* (010)-oriented Ga4BNP4 surface (space group Cm), 5.4 Å thick film: WC ionization energy 5.3 eV
* (001)-oriented Hf4S surface (space group P2/c), 5.7 Å thick film: PET-OMat-S (machine-learned potential) surface energy 1.6 J/m2
* Co7Cu3 (space group Amm2): PET-OMat-S (machine-learned potential) volume 11 Å³/atom
* Ga5AlN2P4 (space group Cm), neutral phosphorus-on-gallium antisite defect (site 5 of 5), supercell size: 36 atoms, reference: pure elements: DFT-PBEsol formation energy 2.0 eV
* Ta2Co3Sn, (10-10) film, about 13 Å thick (on the ordered crystal's own axes), with Ni for the outermost Co: DFT-PBEsol density of states within about 0.2 eV of the Fermi level 1.243 states/eV per atom
* (100)-oriented Au5Ag2Cu surface (space group I4/mmm), 6.0 Å thick film: HISS (remark: doubtful: it includes the strain energy of another functional's geometry) surface energy 1.1 J/m2
* BeHgZn3Te5 (space group Imm2): DFT-r2SCAN formation energy -0.4 eV/atom
* Mg3BN3 (space group P4/mmm), (110) surface, 4.4 Å film: HISS ionization energy 5.1 eV